DFT results

- Zn2Cs2AsSb [P-6m2, hexagonal]: HSE06 energy of formation -0.47 eV/atom
- W4SeS3Te4 [Pm]: r2SCAN+rVV10 energy of formation -0.42 eV/atom
- Ta4AlW5 [P4/mmm]: PET-OMAD-S (machine-learned potential) energy of formation -0.02 eV/atom
- SrNiMnZn [R3m]: PBEsol energy of formation 0.08 eV/atom